Computed values

Formula	Symmetry	Case	Functional	Remark	Result	experiment
CsSnAsTe	Pmn2₁	-	r2SCAN+rVV10, with faces that a learned potential relaxed and DFT didn't	-	formation energy of a 5 nm particle, from slabs that a learned potential relaxed and DFT didn't -0.442 eV per atom	-
Hf3Zr5O15	Fmm2	-	r2SCAN	-	shear modulus 54 GPa; Young's modulus 148 GPa	-
BaNi₃As₂	C2/m	(0 0 1) facet	the study of adsorption in HSE06 (starting from r2SCAN's structures)	-	adsorption energy of H by HSE06 -0.27 eV; adsorption energy of S by HSE06 -1.26 eV; adsorption energy of H less that of S by HSE06 0.99 eV	-
Cu4BeSi2S7	Cc	-	HSE06	-	energy of formation -0.66 eV per atom	-
NbP	P63/mmc	species: O2	r2SCAN	-	energy given off on taking up O2 6.66 eV per molecule; mass that the first step takes up as O2 64.6 %	-
Sc2AlSb3O12	P21/c	-	r2SCAN+rVV10, averaged at 300 K	-	mean hole mass 1.91 mₑ	-
BaCuScTe₃	Cmcm	-	r2SCAN+rVV10	-	volume 29.0 Å³ per atom	-
Cs₂NaGdHF₅	P3m1	(0001) facet	r2SCAN	-	surface energy 0.37 J/m²	-
24R-SiC	-	-	the study of doping limits (r2SCAN, against HSE06's band edges)	-	n-type doping limit below the conduction-band bottom -1.88 eV; p-type doping limit above the valence-band top -0.63 eV	-
rock-salt LaS	-	-	r2SCAN	-	net moment 0.00 μB per atom	-
CaWB₄	Cmmm	-	r2SCAN	-	bulk modulus 205 GPa	-
Ti₂CBi	R3̄m	-	r2SCAN	the magnetic order is undecided	largest atomic moment 0.10 μB; magnetisation 0.05 T; size of the spin polarisation at Fermi level 14 %; lead of parallel spins over the best other order 1.5 meV per magnetic atom	-
ThTc₃B₂	P6/mmm	(101̄1) facet	r2SCAN	-	surface energy 2.23 J/m²	-
GaAl₃N₄	Pmn2₁	chlorine interstitial defect (Clᵢ)	r2SCAN, against HSE06's band edges	-	defect's donor level, below the conduction-band bottom 1.88 eV; defect's acceptor level, above the valence-band top 3.45 eV; defect's deepest level, from the nearer band edge 1.88 eV	-
VSbS₃	R3̄	-	r2SCAN+rVV10	-	exfoliation energy 22.6 meV/Å²; exfoliation energy without the dispersion term 6.6 meV/Å²	-
Nb₆Co₃NiSi₂	R3̄m	-	r2SCAN	-	volume 14.4 Å³ per atom	-
PdAlTe₂	R3̄m	(0001) facet	r2SCAN+rVV10	-	work function 4.79 eV	-
ScZr₂V₃N₃	P4/nmm	-	r2SCAN	-	energy of formation -1.39 eV per atom	-
Th₅Be₄Ga₂Ge₂Si₃	P3m1	-	r2SCAN	-	bulk modulus 104 GPa	-
MoAs₂Se	P1̄	-	r2SCAN	-	volume 21.2 Å³ per atom	-
HfCoP	Pnma	-	HSE06	-	calculated band gap 0.00 eV	-
Sr₇GdMn₈Se₈O₄₈	P1	gap: own, wavelength: 589, thickness: 500	r2SCAN+U with independent particles and r2SCAN+U's gap, where absorption reaches 1 per μm	1.81 eV above the gap	photon energy at which absorption reaches 1 per μm 2.84 eV	-
Ni₉O₁₄	P1̄	-	r2SCAN+U	-	shear modulus 75 GPa; Young's modulus 189 GPa	-
Na₂SiO₃	Cmc2₁	-	r2SCAN	-	energy of formation -2.56 eV per atom	formation enthalpy = -1554.9 kJ/mol (298 K)
ZrNiSb	F4̄3m	elements: metals	r2SCAN	another defect is cheaper	energy of the cheapest swap of two unlike atoms 3.03 eV	-
CsKSe₂	Pmmn	(0 1 1) facet	r2SCAN+rVV10	about 0.4 eV more on a face of like energy	semilocal electron affinity 2.15 eV; semilocal ionisation energy 3.57 eV	-
Sr₅CaFe₄O₁₂	Amm2	-	r2SCAN+U	-	net moment 0.00 μB per atom	-
orthorhombic perovskite SrZrO₃	Pnma	-	r2SCAN	-	shear modulus 90 GPa; Young's modulus 227 GPa	Young's modulus = 170 GPa (perovskite)
UHf₃C₄	Cmmm	(2 0 1) facet	r2SCAN	on (201), with the saddle 0.09 eV below the gas	barrier to splitting gaseous NH3 in r2SCAN 0.00 eV	-
BiSbO₃	Pnma	-	r2SCAN+rVV10	-	volume 17.1 Å³ per atom	-
Ta₁₆W₁₆O₈₇Te	R3m	-	r2SCAN	-	net moment 0.00 μB per atom	-
La3NiBi	Pnma	-	r2SCAN	-	volume 31.2 Å³ per atom	-